Computed values

| Crystal | Symmetry | Case | Theory | Distance from C to its farthest first-shell neighbor [Å] |
|---|---|---|---|---|
| C34H16 | P21/c | -2.25% biaxial strain in the (001) plane | HSE06+D3 | 1.457 |